Simulation summary

Compound, Space group, Theory, Result
Sr6Zn5In, "Cmmm, no. 65", r2SCAN, product of resistivity and electron mean free path along the least favourable axis 22.0 ×10⁻¹⁶ Ω m²
TaVAl2, P4/mmm, r2SCAN, product of resistivity and electron mean free path along the least favourable axis 32.4 ×10⁻¹⁶ Ω m²
TaGeAs, "P4/nmm, no. 129", r2SCAN, product of resistivity and electron mean free path along the least favourable axis 50.8 ×10⁻¹⁶ Ω m²
Ba2Pd6PtP, "C2/m, no. 12", r2SCAN, product of resistivity and electron mean free path along the least favourable axis 35.6 ×10⁻¹⁶ Ω m²
Y6InP2Se3, "C2/m, no. 12", r2SCAN, product of resistivity and electron mean free path along the least favourable axis 37.3 ×10⁻¹⁶ Ω m²
CeYSeS, "R3m, no. 160", r2SCAN, product of resistivity and electron mean free path along the least favourable axis 33.6 ×10⁻¹⁶ Ω m²; transport spin polarisation -41 %
Zr5Pb3Te, P63/mcm, r2SCAN, product of resistivity and electron mean free path along the least favourable axis 55.0 ×10⁻¹⁶ Ω m²
La4Bi2SbP, "P2/m, no. 10", r2SCAN+rVV10, product of resistivity and electron mean free path along the least favourable axis 203 ×10⁻¹⁶ Ω m²
Y3Pd8In, R3m, r2SCAN, product of resistivity and electron mean free path along the least favourable axis 24.2 ×10⁻¹⁶ Ω m²
Pu2Rh3As, "R-3m, no. 166", r2SCAN, product of resistivity and electron mean free path along the least favourable axis 21.0 ×10⁻¹⁶ Ω m²
Ti5V7, "P-3m1, no. 164", r2SCAN, product of resistivity and electron mean free path along the least favourable axis 35.6 ×10⁻¹⁶ Ω m²
Pd5AuAl6, "Cmmm, no. 65", r2SCAN, product of resistivity and electron mean free path along the least favourable axis 10.3 ×10⁻¹⁶ Ω m²
HfZr2, "Cmcm, no. 63", r2SCAN, product of resistivity and electron mean free path along the least favourable axis 24.7 ×10⁻¹⁶ Ω m²
Ti2CrGe2, P4/mbm, r2SCAN, product of resistivity and electron mean free path along the least favourable axis 19.8 ×10⁻¹⁶ Ω m²; transport spin polarisation 16 %
RuPdAl2, P4/mmm, r2SCAN, product of resistivity and electron mean free path along the least favourable axis 24.4 ×10⁻¹⁶ Ω m²
TmMnGe, P-62m, r2SCAN, product of resistivity and electron mean free path along the least favourable axis 79.7 ×10⁻¹⁶ Ω m²
LaRhSi2, "Pnma, no. 62", r2SCAN, product of resistivity and electron mean free path along the least favourable axis 58.9 ×10⁻¹⁶ Ω m²
Sr8Fe3N8, "C2/m, no. 12", r2SCAN, product of resistivity and electron mean free path along the least favourable axis 205 ×10⁻¹⁶ Ω m²
Pd6Zn2As, "P42/mnm, no. 136", r2SCAN, product of resistivity and electron mean free path along the least favourable axis 15.0 ×10⁻¹⁶ Ω m²
SrPtIn, "P-62m, no. 189", r2SCAN, product of resistivity and electron mean free path along the least favourable axis 23.5 ×10⁻¹⁶ Ω m²
La2Ir3AuGa4, "P-4m2, no. 115", r2SCAN, product of resistivity and electron mean free path along the least favourable axis 30.0 ×10⁻¹⁶ Ω m²
CrCo5Ga4, "P4/mmm, no. 123", r2SCAN, product of resistivity and electron mean free path along the least favourable axis 30.4 ×10⁻¹⁶ Ω m²; transport spin polarisation 4 %
Hf2VB6, "P6/mmm, no. 191", r2SCAN, product of resistivity and electron mean free path along the least favourable axis 22.6 ×10⁻¹⁶ Ω m²
Sc6Ni5Pt, "Cmmm, no. 65", r2SCAN, product of resistivity and electron mean free path along the least favourable axis 8.62 ×10⁻¹⁶ Ω m²
CaMg4Si3, "P4/mmm, no. 123", r2SCAN, product of resistivity and electron mean free path along the least favourable axis 69.0 ×10⁻¹⁶ Ω m²
Co2SbAs, "Pmma, no. 51", r2SCAN, product of resistivity and electron mean free path along the least favourable axis 24.2 ×10⁻¹⁶ Ω m²
Ti6FeZn2, "P-62m, no. 189", r2SCAN, product of resistivity and electron mean free path along the least favourable axis 35.6 ×10⁻¹⁶ Ω m²
MgPd2, "Pnma, no. 62", r2SCAN, product of resistivity and electron mean free path along the least favourable axis 30.0 ×10⁻¹⁶ Ω m²
Rh4CuAl5, P4/mmm, r2SCAN, product of resistivity and electron mean free path along the least favourable axis 20.8 ×10⁻¹⁶ Ω m²
NpSi, "Cmcm, no. 63", r2SCAN, product of resistivity and electron mean free path along the least favourable axis 34.8 ×10⁻¹⁶ Ω m²
Ni5GeSb, "P4/mmm, no. 123", r2SCAN, product of resistivity and electron mean free path along the least favourable axis 15.4 ×10⁻¹⁶ Ω m²
AgPdSe4, P2/c, r2SCAN, product of resistivity and electron mean free path along the least favourable axis 27.0 ×10⁻¹⁶ Ω m²